Task: estimate the r2SCAN+rVV10 result for the etch step *HfF5 + *O + HF(g) + H2O(g) → *HfF5-F + *O-H + H2O(g) (HF splitting its H-F bond over HfF5 and O, with H2O as the proton's relay) on fluorinated monoclinic HfO2(-111) surface at a F coverage of 18.3 nm⁻² (cell area 1.31 nm²) (remark: the surface is metastable, as it has a lower form).
Answer: zero-point correction to the co-adsorption energy of both molecules before reaction 0.22 eV